compound	system	theory	remark	result
a-InGaZnO4 (low density, 4.75 g/cc)	O atom (of a hydroxyl; neighbours In at 2.13 Å (which has 5 O), In at 2.14 Å (6 O); H at 0.965 Å; 0.96 Å from the defect) at interstitial H (charge +1; as a hydroxyl; nearest metals In at 2.6 Å, In at 2.7 Å, Zn at 3.0 Å, Zn at 3.6 Å and Zn at 3.8 Å), 1 eV broadening, energy scale calibrated to ZnO's measured peak	r2SCAN with half a core hole	not checked against measurements; a learned potential made the glass	O K-edge σ_abs at peak 1 of 4 1.22 Mb; σ_peak (O K-edge, 2nd of 4 peaks) 0.73 Mb; O K-edge XAS peak height (absolute cross section, 3rd of 4 peaks) 0.95 Mb; photoabsorption cross-section σ at O K-edge peak 4 of 4 0.57 Mb
amorphous In-Zn oxide (In:Zn = 1:2)	O atom (neighbours Zn at 1.88 Å (which has 3 O), Zn at 1.99 Å (4 O), Zn at 2.14 Å (4 O), In at 2.20 Å (6 O); 3.05 Å from the defect) at an O vacancy (charge +2; the missing O was bonded to 4 Zn; nearest metals Zn at 2.0 Å, Zn at 2.1 Å, Zn at 2.3 Å, Zn at 2.5 Å and Zn at 3.5 Å), 1 eV broadening, energy scale calibrated to ZnO's measured peak	LAK with a full core hole on r2SCAN geometries	not checked against measurements; a learned potential made the glass; includes a lasting rearrangement of the glass	O K-edge σ_abs at peak 1 of 3 1.08 Mb; σ_peak (O K-edge, 2nd of 3 peaks) 0.74 Mb; O K-edge XAS peak height (absolute cross section, 3rd of 3 peaks) 0.37 Mb
amorphous Ga-Zn oxide (Ga:Zn = 5:1)	O atom (neighbours Ga at 1.77 Å (which has 4 O), Ga at 1.79 Å (5 O)), defect-free, quenched sample 1, 1 eV broadening, energy scale calibrated to ZnO's measured peak	r2SCAN with a full core hole	not checked against measurements; a learned potential made the glass	O K-edge σ_abs at peak 1 of 2 0.89 Mb; σ_peak (O K-edge, 2nd of 2 peaks) 0.84 Mb